Relaxed structures from a DFT study of an ordered monolayer of the phosphonic acid C11H23O3P (R-PO(OH)2 → RPO3H* + H*, R = undec-10-enyl, H* on a surface anion) on bare rutile TiO2(110)

They can include metastable forms, forms that only their symmetry keeps from distorting, and reference structures, such as a clean host or a free molecule. Many lattices were held, and may come from another functional. Learned potentials proposed many of the starting structures, and made any amorphous part.

A slab (22 C, 50 H, 32 O, 2 P and 12 Ti atoms), relaxed in rev-vdW-DF2 with the first 18 atoms held:
118
Lattice="4.7614 3.4867 0 -3.8299 5.23 0 0 0 48" pbc="T T F"
H -3.136 5.734 1
H -0.756 7.477 1
H -0.01 4.998 1.433
H 2.371 6.741 1.433
O -1.346 6.812 1.391
O 1.035 8.555 1.391
O -1.915 2.615 2.001
O 0.466 4.358 2.001
Ti 0 0 3.27
Ti 2.381 1.743 3.27
O 0.441 1.895 3.27
Ti -0.725 3.487 3.27
O 2.821 3.639 3.27
O -1.89 5.078 3.27
Ti 1.656 5.23 3.27
O 0.491 6.821 3.27
O -1.915 2.615 4.538
O 0.466 4.358 4.538
O -3.798 5.212 5.312
O -1.428 6.952 5.315
O 0.042 2.447 6.54
O 2.43 4.195 6.523
Ti 0.493 4.338 6.548
Ti -0.233 7.833 6.544
Ti -1.897 2.604 6.637
O -1.444 4.503 6.578
Ti -2.618 6.087 6.561
O 0.918 6.233 6.562
O 2.389 1.758 7.887
O 0.942 8.696 7.866
O 0.552 4.307 8.527
O 2.859 6.072 8.541
O -1.836 5.048 9.771
Ti 1.691 5.179 9.849
Ti -1.469 6.941 9.815
Ti 0.961 8.617 9.814
O 0.451 1.853 9.85
Ti -0.621 3.52 9.868
O 2.861 3.592 9.941
O 0.498 6.768 9.87
O -1.866 2.602 11.127
O 0.486 4.367 11.074
O -3.605 5.124 11.78
H -1.394 2.262 11.939
O -1.658 6.799 11.983
H 0.683 5.329 12.466
P 0.956 0.892 12.683
H 2.478 2.928 12.916
O -0.113 1.988 13.06
O 1.04 5.657 13.352
O 2.654 3.637 13.621
H 0.094 2.69 13.844
H -1.673 4.489 13.9
C -2.412 5.253 14.194
P 1.526 4.496 14.302
H -3.34 4.717 14.466
O 0.374 3.637 14.796
H -0.935 6.572 15.075
H -1.634 2.486 15.254
C -1.885 6.091 15.371
H 1.241 1.679 15.598
C 2.315 5.348 15.653
H 1.551 6.033 16.064
H 3.587 3.722 16.313
H -0.978 4.425 16.404
C -1.658 5.258 16.638
C 2.828 4.403 16.742
H -2.617 4.803 16.957
H 2 3.764 17.099
H -0.207 6.656 17.433
H -0.483 2.299 17.552
C -1.071 6.066 17.8
C 3.428 5.176 17.914
H 2.021 1.582 18.156
H 2.677 5.897 18.294
H 0.146 4.472 18.601
H 4.643 3.562 18.687
C -0.611 5.193 18.97
C 3.886 4.278 19.058
H -1.461 4.576 19.325
H 3.033 3.663 19.406
H 0.812 6.604 19.786
H 0.535 2.207 19.887
C -0.025 5.975 20.147
C -0.303 1.574 20.237
H -0.785 6.679 20.538
H -1.072 2.276 20.615
H 1.234 4.378 20.876
H -2.87 5.229 21.019
C 0.476 5.078 21.281
C 0.172 0.686 21.384
H -0.356 4.442 21.643
H 4.098 3.523 21.71
H 1.87 6.523 22.089
H 1.575 2.074 22.275
C 1.085 5.838 22.461
C 0.693 1.477 22.581
H -0.075 2.212 22.888
H 0.317 6.482 22.932
H 2.414 4.237 22.996
C 1.695 4.905 23.515
H -1.973 5.127 23.5
C -2.778 5.833 23.78
H 0.918 4.245 23.939
H -3.653 5.211 24.052
H -1.743 2.997 24.332
C 2.415 5.614 24.625
H 2.42 1.964 24.802
C 1.488 1.407 25.013
H 0.703 2.16 25.222
C 2.391 5.259 25.913
C -2.16 5.775 26.225
H 1.801 4.405 26.26
H -3.037 5.183 26.52
H 2.958 5.811 26.666
H -0.141 6.249 26.665
C -1.035 5.681 26.938
H -0.963 5.036 27.816

A slab (22 C, 50 H, 32 O, 2 P and 12 Ti atoms), relaxed in rev-vdW-DF2 with the first 18 atoms held:
118
Lattice="4.7614 3.4867 0 -3.8299 5.23 0 0 0 48" pbc="T T F"
H -3.136 5.734 1
H -0.756 7.477 1
H -0.01 4.998 1.433
H 2.371 6.741 1.433
O -1.346 6.812 1.391
O 1.035 8.555 1.391
O -1.915 2.615 2.001
O 0.466 4.358 2.001
Ti 0 0 3.27
Ti 2.381 1.743 3.27
O 0.441 1.895 3.27
Ti -0.725 3.487 3.27
O 2.821 3.639 3.27
O -1.89 5.078 3.27
Ti 1.656 5.23 3.27
O 0.491 6.821 3.27
O -1.915 2.615 4.538
O 0.466 4.358 4.538
O -3.793 5.207 5.314
O -1.418 6.94 5.314
O 0.051 2.445 6.521
O 2.428 4.185 6.507
Ti 0.493 4.334 6.542
Ti -0.237 7.822 6.547
Ti -1.886 2.591 6.628
O -1.445 4.495 6.585
Ti -2.612 6.08 6.564
O 0.925 6.23 6.576
O 2.385 1.769 7.886
O -3.818 5.217 7.871
O 0.55 4.281 8.527
O 2.909 6.009 8.53
O -1.812 5.034 9.72
Ti 1.722 5.125 9.794
O 0.518 6.761 9.829
Ti -1.39 6.873 9.838
Ti 0.981 8.634 9.803
O 0.457 1.83 9.905
Ti -0.586 3.46 9.91
O 2.89 3.591 9.976
O -1.948 2.678 11.113
O 0.499 4.366 11.067
H 2.32 6.766 11.724
O -3.44 4.999 11.794
O -1.539 6.716 11.93
H 0.772 5.141 12.462
P 1.093 0.817 12.686
H 2.64 2.877 12.908
O 0.051 1.903 13.067
O 1.166 5.526 13.318
O 2.822 3.538 13.646
H 0.262 2.574 13.852
H -1.462 4.424 13.881
C -2.213 5.175 14.178
P 1.689 4.409 14.307
H -3.128 4.623 14.468
O 0.55 3.556 14.83
H -0.741 6.502 15.051
H -1.47 2.438 15.205
C -1.691 6.025 15.35
H 1.435 1.614 15.564
C 2.488 5.303 15.625
H 1.721 5.987 16.032
H 3.784 3.704 16.304
H -0.788 4.373 16.411
C -1.469 5.21 16.629
C 3.018 4.38 16.726
H -2.43 4.761 16.952
H 2.199 3.734 17.092
H -0.024 6.626 17.405
H -0.307 2.298 17.522
C -0.888 6.039 17.778
C -1.152 1.685 17.889
H -1.629 6.787 18.121
H 2.851 5.889 18.261
H 0.333 4.463 18.607
H 0.077 0.089 18.68
C 4.072 4.288 19.043
C -0.429 5.185 18.962
H -1.276 4.569 19.322
H 3.224 3.667 19.391
H 0.984 6.614 19.767
H 0.708 2.232 19.869
C 0.148 5.985 20.132
C -0.13 1.597 20.218
H -0.617 6.69 20.511
H -0.906 2.299 20.584
H 1.413 4.404 20.884
H -2.698 5.263 21.024
C 0.648 5.103 21.277
C 0.341 0.722 21.377
H -0.182 4.466 21.641
H 4.266 3.561 21.705
H 2.031 6.563 22.079
H 1.736 2.12 22.264
C 1.246 5.879 22.453
C 0.853 1.526 22.569
H 0.082 2.264 22.863
H 0.472 6.524 22.913
H 2.579 4.291 23.015
C 1.853 4.96 23.521
H -1.82 5.187 23.515
C -2.627 5.896 23.781
H 1.076 4.3 23.945
H -3.504 5.276 24.053
H -1.596 3.063 24.33
C 2.557 5.686 24.63
H 2.565 2.037 24.797
C 1.629 1.486 25.006
H 0.844 2.245 25.194
C 2.515 5.353 25.923
C -2.039 5.876 26.236
H 1.923 4.505 26.278
H -2.922 5.293 26.53
H -1.689 2.433 26.673
H -0.024 6.352 26.695
C -0.924 5.792 26.966
H -0.866 5.164 27.858

A slab (22 C, 50 H, 32 O, 2 P and 12 Ti atoms), relaxed in rev-vdW-DF2 with the first 18 atoms held:
118
Lattice="4.7614 3.4867 0 -3.8299 5.23 0 0 0 48" pbc="T T F"
H -3.136 5.734 1
H -0.756 7.477 1
H -0.01 4.998 1.433
H 2.371 6.741 1.433
O -1.346 6.812 1.391
O 1.035 8.555 1.391
O -1.915 2.615 2.001
O 0.466 4.358 2.001
Ti 0 0 3.27
Ti 2.381 1.743 3.27
O 0.441 1.895 3.27
Ti -0.725 3.487 3.27
O 2.821 3.639 3.27
O -1.89 5.078 3.27
Ti 1.656 5.23 3.27
O 0.491 6.821 3.27
O -1.915 2.615 4.538
O 0.466 4.358 4.538
O 0.003 0.008 5.315
O 2.395 1.754 5.316
Ti -1.911 2.623 6.54
O -1.469 4.513 6.521
O 0.916 6.259 6.537
O 0.027 2.464 6.565
O 2.417 4.215 6.575
Ti 0.47 4.367 6.632
Ti -2.627 6.107 6.554
Ti -0.245 7.852 6.563
O -3.79 5.21 7.884
O -1.442 6.966 7.877
O -1.935 2.682 8.529
O 0.418 4.41 8.535
O 2.817 3.695 9.728
Ti -0.054 0.079 9.832
Ti 2.358 1.786 9.821
O 0.423 1.92 9.845
Ti -0.788 3.547 9.807
Ti 1.684 5.333 9.896
O 0.457 6.827 9.889
O -1.888 5.131 9.976
O -1.898 2.624 11.058
O 0.531 4.278 11.145
H 0.985 3.591 11.696
O 2.353 2.147 11.834
O 4.535 3.462 11.87
H -1.333 2.715 12.474
P -0.251 7.765 12.699
H -2.69 5.061 12.761
O 0.663 6.578 13.107
O -0.828 2.845 13.356
O -2.01 5.17 13.498
H 2.406 4.254 13.777
H 0.368 5.811 13.797
C 3.04 3.439 14.165
P -1.161 4.091 14.249
H 3.954 3.926 14.549
O 0.103 4.792 14.699
H 1.666 1.886 14.862
C 2.276 2.699 15.29
H 1.9 6.313 15.312
H 1.556 3.432 15.684
C -2.074 3.505 15.673
H -2.579 4.386 16.106
H -0.084 6.564 16.152
H -0.67 1.965 16.3
C -0.724 7.402 16.466
C -1.223 2.815 16.739
H 3.777 2.975 16.831
H -0.461 3.519 17.119
H -2.362 6.213 17.236
H 1.923 5.085 17.493
C 2.21 1.709 17.622
C 2.656 5.816 17.886
H 1.617 2.568 17.991
H 2.059 6.67 18.261
H -0.292 5.432 18.432
H 4.002 4.325 18.693
C -0.868 6.304 18.795
C 3.425 5.199 19.048
H -0.117 7.023 19.181
H -0.587 2.44 19.42
H -2.531 5.147 19.566
H 1.754 4.066 19.816
C -1.78 5.868 19.946
C 2.511 4.782 20.195
H 1.474 1.512 20.305
H 1.941 5.665 20.543
H -0.481 4.348 20.784
H 3.811 3.271 21.033
C -1.032 5.244 21.127
C 3.247 4.159 21.377
H -0.26 5.954 21.483
H -0.754 1.387 21.751
H -2.685 4.118 21.977
H 1.535 3.081 22.14
C -1.937 4.866 22.302
C 2.318 3.767 22.522
H -2.514 5.756 22.618
H 1.787 4.668 22.883
H -0.626 3.394 23.231
H -0.265 7.427 23.353
C -1.16 4.321 23.509
C 3.04 3.109 23.695
H -0.375 5.061 23.77
H 3.832 3.787 24.063
H 1.327 2.06 24.487
C -2.011 4.071 24.718
C 2.103 2.759 24.861
H -2.682 4.888 25.015
H -1.334 2.12 25.217
H 1.569 3.666 25.197
C -1.995 2.958 25.457
H -0.481 6.424 25.808
C 2.829 2.138 26.015
H 2.135 6.34 26.342
C 2.904 2.664 27.241
H 2.402 3.604 27.488
H -0.367 7.406 28.042

A slab (22 C, 52 H, 45 O, 2 P and 18 Ti atoms), relaxed in rev-vdW-DF2 with the first 27 atoms held:
139
Lattice="-8.5913 1.7433 0 1.4492 -6.9734 0 0 0 48" pbc="T T F"
H -6.449 -4.726 1
H -4.068 -2.983 1
H -1.687 -1.239 1
H -3.322 -5.462 1.433
H -0.941 -3.719 1.433
O -4.658 -3.648 1.391
O -2.277 -1.905 1.391
H -7.152 -0.232 1.433
O -8.488 1.582 1.391
O -0.466 -4.358 2.001
O -6.676 -0.872 2.001
O -4.296 0.872 2.001
O -5.202 -5.382 3.27
Ti -1.656 -5.23 3.27
O -2.821 -3.639 3.27
Ti -4.761 -3.487 3.27
Ti 0.725 -3.487 3.27
O -6.701 -3.335 3.27
O -0.441 -1.895 3.27
Ti -2.381 -1.743 3.27
O -4.321 -1.591 3.27
Ti -5.486 0 3.27
Ti 0 0 3.27
O -1.94 0.152 3.27
O -0.466 -4.358 4.538
O -6.676 -0.872 4.538
O -4.296 0.872 4.538
O -4.731 -3.51 5.316
O -2.354 -1.769 5.309
O -8.56 1.723 5.313
O -0.892 -6.277 6.525
O -7.09 -2.781 6.518
Ti -3.546 -2.641 6.543
O -4.71 -1.038 6.531
Ti -1.163 -0.88 6.526
Ti -5.929 -4.359 6.566
Ti -0.44 -4.378 6.621
O -2.385 -4.22 6.578
O -0.003 -2.476 6.581
Ti -6.656 -0.886 6.622
Ti -4.281 0.845 6.571
O -6.219 1.009 6.572
O -7.139 -5.217 7.878
O -4.762 -3.487 7.886
O -2.364 -1.746 7.86
O -0.38 -4.439 8.529
O -6.61 -0.936 8.544
O -4.272 0.832 8.529
Ti -1.621 -5.316 9.77
O -2.779 -3.685 9.781
Ti -4.72 -3.528 9.836
O -0.376 -1.938 9.761
Ti -2.337 -1.834 9.758
Ti -8.557 1.684 9.798
O -5.188 -5.426 9.861
Ti -7.734 -1.736 9.884
O -4.257 -1.637 9.924
O -1.92 0.101 9.881
O -6.678 -3.388 9.961
Ti -5.411 0 9.981
O -0.5 -4.303 11.134
O -6.633 -0.889 11.119
O -4.215 0.854 11.085
H -1.016 -3.635 11.649
O -4.592 -3.62 11.823
O -2.051 -1.964 11.856
O -0.21 -0.202 11.915
H -3.213 0.503 12.266
H -5.802 -1.156 12.44
P -1.445 -0.8 12.659
H -6.834 -4.336 12.773
O -2.522 0.297 12.991
P -5.089 -3.063 13.145
O -5.195 -1.496 13.195
O -6.51 -3.636 13.467
H -3.541 -5.544 13.831
H -7.708 -0.67 13.912
H -0.574 -3.408 13.993
H -2.984 -3.13 14.198
C -0.931 -1.282 14.319
C -3.981 -3.513 14.473
C -0.069 -2.539 14.456
C -3.926 -5.026 14.727
H -0.409 -0.399 14.731
H -4.948 -5.411 14.902
H -1.864 -1.384 14.902
H -4.313 -2.971 15.376
H -3.891 -0.369 15.412
H 0.401 -4.972 15.63
H -6.663 -2.362 15.641
H -2.032 -4.938 15.771
C -3.049 -5.343 15.939
C 0.204 -2.846 15.935
C -7.642 -2.417 16.146
H -5.414 -0.298 16.306
C -4.397 0.139 16.254
H -7.817 -0.266 16.384
H -0.761 -2.882 16.48
H -3.451 -4.808 16.823
H -2.785 -2.055 17.099
H -5.829 -4.21 17.234
H 1.148 -6.674 17.28
C -7.433 -2.796 17.611
C -3.666 -0.134 17.57
H -2.683 0.376 17.565
H -4.431 -2.151 17.744
C -6.797 -4.178 17.775
C -3.464 -1.621 17.859
H 0.186 -4.528 18.143
H -6.803 -2.034 18.11
H -4.236 0.322 18.402
H -1.83 -3.736 18.828
H -8.198 0.261 18.877
H -6.533 0.854 18.885
C -6.585 -4.585 19.233
H -3.537 -3.975 19.214
C -2.911 -1.905 19.256
H -1.98 -1.326 19.412
C -7.512 0.961 19.393
C -2.641 -3.39 19.498
H -5.885 -3.874 19.716
H 1.048 -6.229 19.778
H -3.635 -1.534 20.008
H -7.574 -1.633 20.475
H -2.785 -5.86 20.78
C -7.375 0.531 20.862
C -2.277 -3.718 20.953
C -6.956 -0.9 21.011
C -2.013 -5.179 21.164
H -1.402 -3.126 21.276
H -8.36 0.673 21.351
H -6.665 1.192 21.392
H -3.123 -3.402 21.597
C -5.913 -1.337 21.723
C -0.932 -5.698 21.753
H -5.675 -2.402 21.788
H -2.26 0.195 21.868
H -0.135 -5.063 22.15
H -5.266 -0.65 22.278

A slab (22 C, 52 H, 45 O, 2 P and 18 Ti atoms), relaxed in rev-vdW-DF2 with the first 27 atoms held:
139
Lattice="7.142 5.2301 0 -3.8299 5.23 0 0 0 48" pbc="T T F"
H -3.136 5.734 1
H -0.756 7.477 1
H 1.625 9.221 1
H -0.01 4.998 1.433
H 2.371 6.741 1.433
O -1.346 6.812 1.391
H 4.751 8.485 1.433
O 1.035 8.555 1.391
O 3.415 10.299 1.391
O -1.915 2.615 2.001
O 0.466 4.358 2.001
O 2.846 6.102 2.001
Ti 0 0 3.27
Ti 2.381 1.743 3.27
O 0.441 1.895 3.27
Ti -0.725 3.487 3.27
Ti 4.761 3.487 3.27
O 2.821 3.639 3.27
O -1.89 5.078 3.27
Ti 1.656 5.23 3.27
O 5.202 5.382 3.27
O 0.491 6.821 3.27
Ti 4.037 6.973 3.27
O 2.871 8.565 3.27
O -1.915 2.615 4.538
O 0.466 4.358 4.538
O 2.846 6.102 4.538
O -3.811 5.229 5.303
O -1.429 6.974 5.311
O 0.944 8.712 5.303
O -1.46 4.505 6.539
Ti -2.616 6.105 6.549
O 0.921 6.246 6.548
O 3.305 7.992 6.545
Ti 2.119 9.57 6.51
O 0.035 2.462 6.551
Ti -1.905 2.617 6.608
O 2.416 4.203 6.558
Ti 0.467 4.349 6.582
O 4.802 5.951 6.556
Ti 2.86 6.095 6.552
Ti -0.26 7.824 6.604
O -3.802 5.228 7.862
O -1.438 6.959 7.873
O 0.964 8.707 7.852
O 0.433 4.354 8.548
O 2.85 6.116 8.518
O -1.899 2.653 8.555
Ti 1.652 5.203 9.699
Ti -0.009 0.02 9.756
O 2.843 3.662 9.788
O 5.194 5.397 9.763
Ti 4.095 6.975 9.815
O 2.884 8.572 9.829
Ti 0.946 8.69 9.813
Ti 2.365 1.774 9.906
O 0.43 1.908 9.87
O -1.898 5.098 9.933
O 0.499 6.828 9.851
Ti -0.773 3.479 10.018
O 0.524 4.375 11.123
O 2.832 6.076 11.089
O 5.18 7.842 11.115
O 2.428 1.873 11.818
O 4.888 3.632 11.827
O 6.932 5.196 11.876
H 2.457 6.479 11.905
H 0.529 4.935 12.025
H 4.077 8.071 12.33
P 2.285 9.337 12.618
H -2.695 5.273 12.776
O 3.265 8.125 12.932
O 0.526 5.922 13.103
P -0.9 6.442 13.126
O -1.883 5.216 13.379
H 3.748 5.534 13.737
H 0.646 2.983 13.794
H 3.126 3.342 14.128
H 5.052 6.687 14.053
C 5.644 4.615 14.27
C 2.64 2.402 14.44
C 4.612 5.735 14.396
C 1.147 2.633 14.715
H 6.587 4.877 14.785
H 1.453 8.919 14.752
H 0.677 1.671 14.988
H -1.129 4.089 15.329
H -0.675 7.265 15.346
H 2.25 6.797 15.368
H 1.318 4.627 15.521
C 0.923 3.643 15.838
C 4.135 5.862 15.845
H 3.534 7.937 15.799
C 3.095 6.958 16.067
C -0.548 3.792 16.22
H 3.714 4.892 16.17
H -0.948 2.808 16.535
H 5.008 6.044 16.503
H 1.507 3.337 16.731
H -2.757 5.438 16.788
H -0.295 5.769 17.056
H 0.674 7.929 17.082
C -0.762 4.806 17.342
C 2.579 6.995 17.506
H 1.961 9.071 17.482
C -2.231 5.049 17.683
H 2.148 6.01 17.769
C 1.539 8.086 17.758
H -2.721 4.085 17.924
H 3.434 7.141 18.197
H -0.573 1.44 18.3
H -0.224 4.475 18.252
H 1.921 1.749 18.592
H 2.936 3.796 18.803
C -2.41 6.024 18.845
H 4.219 4.966 19.121
C -0.038 1.078 19.2
C 1.041 8.135 19.203
C 3.819 3.986 19.443
H 6.6 5.372 19.504
H 0.633 7.146 19.486
H -2.14 2.923 19.733
H -1.884 5.63 19.737
H 1.903 8.313 19.878
H 0.412 3.017 20.022
C -0.169 2.121 20.318
C -1.581 2.535 20.596
H 2.661 6.16 20.689
C 3.374 4.091 20.909
C 2.382 5.194 21.127
H 0.299 1.737 21.244
H 2.96 3.127 21.258
H 4.275 4.291 21.525
C 1.226 5.094 21.789
C 4.954 7.704 21.784
H 0.559 5.953 21.904
H 3.92 8.029 21.921
H 0.903 4.157 22.249
H 5.471 7.322 22.669

A slab (22 C, 52 H, 45 O, 2 P and 18 Ti atoms), relaxed in rev-vdW-DF2 with the first 27 atoms held:
139
Lattice="-8.5913 1.7433 0 1.4492 -6.9734 0 0 0 48" pbc="T T F"
H -6.449 -4.726 1
H -4.068 -2.983 1
H -1.687 -1.239 1
H -3.322 -5.462 1.433
H -0.941 -3.719 1.433
O -4.658 -3.648 1.391
O -2.277 -1.905 1.391
H -7.152 -0.232 1.433
O -8.488 1.582 1.391
O -0.466 -4.358 2.001
O -6.676 -0.872 2.001
O -4.296 0.872 2.001
O -5.202 -5.382 3.27
Ti -1.656 -5.23 3.27
O -2.821 -3.639 3.27
Ti -4.761 -3.487 3.27
Ti 0.725 -3.487 3.27
O -6.701 -3.335 3.27
O -0.441 -1.895 3.27
Ti -2.381 -1.743 3.27
O -4.321 -1.591 3.27
Ti -5.486 0 3.27
Ti 0 0 3.27
O -1.94 0.152 3.27
O -0.466 -4.358 4.538
O -6.676 -0.872 4.538
O -4.296 0.872 4.538
O -4.737 -3.481 5.302
O -2.371 -1.749 5.315
O -8.575 1.736 5.302
Ti -5.919 -4.333 6.477
O -0.011 -2.466 6.54
Ti -1.191 -0.901 6.544
O -6.222 1.016 6.547
O -0.894 -6.251 6.551
Ti -2.835 -6.101 6.599
Ti -0.456 -4.373 6.578
O -2.391 -4.214 6.554
O -7.105 -2.772 6.554
Ti -3.533 -2.597 6.635
O -4.729 -1.029 6.567
Ti -6.665 -0.861 6.581
O -4.734 -3.529 7.847
O -2.358 -1.732 7.878
O -8.585 1.74 7.861
O -0.475 -4.322 8.542
O -6.695 -0.852 8.542
O -2.83 -6.099 8.555
Ti -7.129 -5.181 9.712
Ti 0.703 -3.448 9.717
O -5.232 -5.423 9.833
Ti -4.732 -3.463 9.799
O -6.681 -3.304 9.775
O -4.34 -1.601 9.805
Ti -1.72 -5.242 9.933
O -2.772 -3.616 9.869
O -0.431 -1.871 9.94
Ti -5.442 0.055 9.929
O -1.915 0.187 9.868
Ti -2.375 -1.694 9.968
O -2.852 -6.1 11.097
O -0.374 -4.411 11.161
O -6.673 -0.9 11.156
H 0.154 -5.062 11.691
O -4.782 -3.641 11.737
O -2.534 -1.652 11.822
H -6.443 -1.412 11.965
O -7.11 -4.733 12.07
P -5.867 -4.104 12.734
H -1.152 -0.136 13.212
H -2.415 -3.984 13.311
H -5.813 1.14 13.26
P -2.716 -1.654 13.371
H -0.882 -3.151 13.548
O -6.304 -2.778 13.503
H -5.422 -2.244 13.735
C -5.032 -5.207 13.881
C -1.929 -3.184 13.901
O -4.125 -1.514 13.881
O -1.852 -0.418 13.872
H -7.852 0.129 14.215
H -4.375 -4.543 14.472
C -7.312 0.882 14.816
H -2.079 -5.63 15.055
H -0.453 -5.008 15.284
H -5.485 -0.172 15.253
H -8.081 1.47 15.349
C -1.997 -3.498 15.399
C -1.49 -4.917 15.662
H -3.038 -3.394 15.763
H -7.456 -1.693 15.784
C -6.376 0.177 15.805
H -1.403 -2.76 15.968
C -6.987 -1.022 16.528
H -6.008 0.914 16.546
H -5.133 -2.118 16.6
H -3.193 -0.487 16.724
H -1.523 0.046 16.907
C -1.533 -5.345 17.126
H -7.794 -0.696 17.213
H -6.989 -3.694 17.304
C -5.929 -1.807 17.305
C -2.541 0.176 17.324
H -2.561 -5.219 17.52
H -0.893 -4.675 17.73
H -4.648 -4.199 18.017
C -6.473 -3.035 18.03
H -5.44 -1.137 18.039
H -2.716 -2.397 18.371
H -1.056 -1.818 18.524
C -5.386 -3.827 18.755
H -7.242 -2.719 18.762
C -2.548 -0.278 18.784
H -7.853 1.237 18.906
C -2.07 -1.719 18.96
H -3.571 -0.178 19.197
H -0.463 -6.576 19.387
H -4.824 -3.149 19.425
C -5.923 -4.999 19.575
H -5.484 0.909 19.725
H -2.002 -4.321 19.969
H -0.405 -3.561 20.099
H -6.716 -4.635 20.257
C -4.827 -5.689 20.398
C -2.024 -2.189 20.415
H -5.531 -1.384 20.539
C -1.415 -3.591 20.554
H -3.042 -2.178 20.85
H -4.353 -4.927 21.049
H -1.43 -1.472 21.013
C -6.34 -1.094 21.217
C -6.788 0.164 21.25
H -2.126 -6.003 21.77
H -6.752 -1.874 21.86
H -7.598 0.425 21.945
C -1.289 -4.06 21.972
C -1.67 -5.257 22.428
H -0.837 -3.344 22.673
H -1.539 -5.541 23.474

A slab (11 C, 27 H, 29 O, 1 P and 12 Ti atoms), relaxed in rev-vdW-DF2 with the first 18 atoms held:
80
Lattice="4.7614 3.4867 0 -3.8299 5.23 0 0 0 48" pbc="T T F"
H -3.136 5.734 1
H -0.756 7.477 1
H -0.01 4.998 1.433
H 2.371 6.741 1.433
O -1.346 6.812 1.391
O 1.035 8.555 1.391
O -1.915 2.615 2.001
O 0.466 4.358 2.001
Ti 0 0 3.27
Ti 2.381 1.743 3.27
O 0.441 1.895 3.27
Ti -0.725 3.487 3.27
O 2.821 3.639 3.27
O -1.89 5.078 3.27
Ti 1.656 5.23 3.27
O 0.491 6.821 3.27
O -1.915 2.615 4.538
O 0.466 4.358 4.538
O -3.798 5.215 5.316
O -1.427 6.945 5.314
O 0.043 2.447 6.549
O 2.43 4.194 6.52
Ti 0.495 4.339 6.525
O -1.441 4.503 6.588
Ti -2.618 6.083 6.552
O 0.916 6.23 6.565
Ti -0.25 7.82 6.559
Ti -1.898 2.598 6.669
O 2.382 1.781 7.887
O 0.953 8.676 7.87
O 0.565 4.313 8.531
O 2.861 6.049 8.552
O -1.809 5.06 9.739
Ti -0.616 3.482 9.767
Ti -3.755 5.162 9.781
O 0.406 1.825 9.859
O 0.507 6.768 9.896
Ti -1.398 6.947 9.861
O 2.909 3.63 9.964
Ti 1.659 5.118 9.955
O 0.478 4.292 11.044
O -1.909 2.686 11.236
H -2.429 3.429 11.654
O 2.161 1.662 11.827
O -3.394 5.002 11.841
H -0.787 2.154 12.4
P 1.06 0.945 12.639
O -0.095 1.921 13.1
H -0.351 4.628 13.155
H 0.014 6.226 13.785
C -0.525 5.29 14.019
C -2.021 5.601 14.169
H 1.747 3.73 14.28
H -2.588 4.71 14.491
H -2.19 6.38 14.932
H 2.099 5.307 14.991
C 1.55 4.36 15.168
C 0.052 4.64 15.273
H -0.479 3.686 15.461
H -0.047 7.924 15.509
H 4.153 4.29 16.167
H -0.144 5.279 16.157
C 3.584 3.361 16.372
C 2.094 3.685 16.427
H 1.525 2.751 16.615
H 1.976 6.96 16.743
H 1.89 4.331 17.303
H -2.418 5.061 17.432
C -2.994 4.132 17.608
C 0.274 7.941 17.654
H -0.294 7.01 17.851
H -0.74 2.453 17.969
H 3.901 3.38 18.513
C -1.026 3.103 18.807
C -2.48 3.457 18.888
H 1.685 6.025 19.057
H 0.969 3.243 19.523
C -0.078 3.531 19.645
H -2.659 4.116 19.757
H -0.318 4.183 20.491

A slab (11 C, 27 H, 29 O, 1 P and 12 Ti atoms), relaxed in rev-vdW-DF2 with the first 18 atoms held:
80
Lattice="4.7614 3.4867 0 -3.8299 5.23 0 0 0 48" pbc="T T F"
H -3.136 5.734 1
H -0.756 7.477 1
H -0.01 4.998 1.433
H 2.371 6.741 1.433
O -1.346 6.812 1.391
O 1.035 8.555 1.391
O -1.915 2.615 2.001
O 0.466 4.358 2.001
Ti 0 0 3.27
Ti 2.381 1.743 3.27
O 0.441 1.895 3.27
Ti -0.725 3.487 3.27
O 2.821 3.639 3.27
O -1.89 5.078 3.27
Ti 1.656 5.23 3.27
O 0.491 6.821 3.27
O -1.915 2.615 4.538
O 0.466 4.358 4.538
O -3.816 5.239 5.313
O -1.442 6.971 5.317
Ti -1.91 2.625 6.543
O -1.461 4.514 6.546
O 0.915 6.252 6.525
O 0.024 2.456 6.573
O 2.427 4.216 6.557
Ti 0.483 4.363 6.639
Ti -2.628 6.103 6.559
Ti -0.244 7.85 6.552
O 2.389 1.766 7.879
O 0.963 8.665 7.877
O 0.479 4.404 8.535
O 2.798 6.147 8.536
O 0.384 1.893 9.729
Ti 2.33 1.796 9.812
Ti -0.76 3.529 9.762
Ti 4.744 3.487 9.829
O 2.839 3.671 9.865
O -1.838 5.128 9.858
Ti 1.709 5.338 9.951
O 0.438 6.813 9.966
O -1.862 2.647 11.076
O 0.534 4.275 11.148
H 1.046 3.583 11.647
O -3.64 5.286 11.82
O 1.912 1.96 11.858
H -0.997 2.337 12.453
P 0.842 1.169 12.659
H -0.567 4.816 13.15
O -0.305 2.145 13.17
H -0.197 6.415 13.782
C -0.735 5.477 14.015
C -2.232 5.777 14.164
H 1.562 3.942 14.306
H -2.796 4.873 14.455
H 1.421 1.302 14.95
H 1.882 5.515 15.042
C 1.338 4.561 15.196
C -0.164 4.827 15.274
H 3.565 2.889 15.544
H -0.689 3.869 15.453
H 3.929 4.481 16.215
H -0.378 5.463 16.156
C 3.359 3.55 16.409
C 1.868 3.873 16.454
H 1.297 2.936 16.624
H 1.75 7.16 16.771
H 1.653 4.508 17.334
H -2.651 5.248 17.489
C 1.536 7.802 17.646
C 3.872 2.891 17.69
H -0.526 7.187 17.875
H -0.973 2.632 17.978
H 3.663 3.553 18.553
C -1.26 3.264 18.83
C 2.048 7.106 18.916
H 1.45 6.185 19.069
H 0.734 3.382 19.553
C -0.312 3.671 19.679
H -2.892 4.263 19.796
H -0.552 4.304 20.539
